1. O8P2RbTa in C2/m: r²SCAN distance to the next valence band 0.08 eV